First-principles data

crystal & symmetry & case & method & remark & Eb(solute–vacancy), with Eb > 0 for attraction [eV] \\
\hline
cubic Ni₃Si & #221 & Fe diffusing by the vacancy mechanism, Ni-site substitutional–vacancy pair, vacancy also on the Ni site & optB86b-vdW on r²SCAN geometries & not checked against measurements & 0.01 \\
RuSi & Pm-3m & La migration by the vacancy mechanism, on Ru's site, paired with a vacancy of Ru & PBEsol on r²SCAN geometries & not checked against measurements & 0.99 \\
Ni2Al3 & P-3m1 & Ga migration by the vacancy mechanism, on Al's site, paired with a vacancy of Al & DFT (r2SCAN) & not checked against measurements & 0.09 \\
NbN & P-6m2 & Sn migration by the vacancy mechanism, on N's site, paired with a vacancy of N & RPBE on r²SCAN geometries & not checked against measurements & 0.51 \\
Ru2Al3 & I4/mmm & Li migration by the vacancy mechanism, on Ru's site, paired with a vacancy of Ru & DFT (r2SCAN) & not checked against measurements & 0.44 \\
cubic Mo₃Si & #223 & Pt diffusing by the vacancy mechanism, Mo-site substitutional–vacancy pair, vacancy also on the Mo site & DFT (r2SCAN) & not checked against measurements & 1.27 \\
hexagonal TaSi₂ & #180 & Fe diffusing by the vacancy mechanism, Ta-site substitutional–vacancy pair, vacancy also on the Ta site & DFT (r2SCAN) & not checked against measurements & 0.14 \\
hexagonal NbSi₂ & #180 & Mg diffusing by the vacancy mechanism, Si-site substitutional–vacancy pair, vacancy also on the Si site & RPBE on r²SCAN geometries & not checked against measurements & 0.15 \\
ZrB2 & P6/mmm & Mg migration by the vacancy mechanism, on Zr's site, paired with a vacancy of Zr & RPBE on r²SCAN geometries & not checked against measurements; may not be converged with the cell's size & -0.28 \\
MoC & P-6m2 & Re migration by the vacancy mechanism, on Mo's site, paired with a vacancy of Mo & DFT (r2SCAN) & not checked against measurements; a structure wasn't relaxed in its final electronic state & 0.07 \\
cubic AlMo₃ & #223 & Nb diffusing by the vacancy mechanism, Mo-site substitutional–vacancy pair, vacancy also on the Mo site & PBEsol on r²SCAN geometries & not checked against measurements & 0.15 \\
cubic AlSc & #221 & Ca diffusing by the vacancy mechanism, Sc-site substitutional–vacancy pair, vacancy also on the Sc site & DFT (r2SCAN) & not checked against measurements & 0.12 \\
OsAl & Pm-3m & Mn migration by the vacancy mechanism, on Al's site, paired with a vacancy of Al & optB86b-vdW on r²SCAN geometries & not checked against measurements; in the lowest pair an atom of Os has filled the Al vacancy and left its own site empty & 0.01 \\
orthorhombic IrSi & #62 & Rh diffusing by the vacancy mechanism, Ir-substitutional, in a pair with V_Ir, axes chosen so that c > a > b & DFT (r2SCAN) & not checked against measurements & 0.01 \\
cubic TaC & #225 & Ga diffusing by the vacancy mechanism, C-site substitutional–vacancy pair, vacancy also on the C site & PBEsol on r²SCAN geometries & not checked against measurements & 0.07 \\
TiC & Fm-3m & Fe migration by the vacancy mechanism, on C's site, paired with a vacancy of C & DFT (r2SCAN) & not checked against measurements & 0.11 \\
TiB2 & P6/mmm & V migration by the vacancy mechanism, on Ti's site, paired with a vacancy of Ti & optB86b-vdW on r²SCAN geometries & not checked against measurements; may not be converged with the cell's size & 0.25 \\
RhAl & Pm-3m & Sn migration by the vacancy mechanism, starting from Sn on Rh's site and a vacancy of Rh, whose lowest pair has Sn moved to Al's site & PBEsol on r²SCAN geometries & not checked against measurements; may not be converged with the cell's size; the host rearranges differently round the pair and the lone vacancy & 0.52 \\
cubic NbC & #225 & Rh diffusing by the vacancy mechanism, C-site substitutional–vacancy pair, vacancy also on the C site & PBEsol on r²SCAN geometries & not checked against measurements; the ideal crystal is unstable in this method & 0.01 \\
MoSi2 & I4/mmm & Os migration by the vacancy mechanism, on Mo's site, paired with a vacancy of Mo & PBEsol on r²SCAN geometries & not checked against measurements; may not be converged with the cell's size & 0.26 \\
cubic TiRu & #221 & Zn diffusing by the vacancy mechanism, Ti-site substitutional–vacancy pair, vacancy also on the Ti site & PBEsol on r²SCAN geometries & not checked against measurements; may not be converged with the cell's size & -0.37 \\
orthorhombic TiSi₂ & #63 & Ru diffusing by the vacancy mechanism, on the Ti site, paired with a V_Ti, axes a < c < b & RPBE on r²SCAN geometries & not checked against measurements & 0.10 \\
hexagonal Ti₃SiC₂ & #194 & Zr diffusing by the vacancy mechanism, Si-site substitutional–vacancy pair, vacancy also on the Si site & optB86b-vdW on r²SCAN geometries & not checked against measurements & -0.07 \\
hexagonal TaN & #189 & Rh diffusing by the vacancy mechanism, Ta-site substitutional–vacancy pair, vacancy also on the Ta site & RPBE on r²SCAN geometries & not checked against measurements; may not be converged with the cell's size & -0.03 \\